Calculated properties

| compound | symmetry | method | remark | mixing energy relative to BaSnN2 and SrSnN2 in the I-42d structure [meV per atom] |
|---|---|---|---|---|
| barium strontium tin nitride BaSrSn2N4 | I-4 | PBEsol+D3(BJ)-ATM | doubtful: the cell and its end members may not have kept one structure | 10.71 |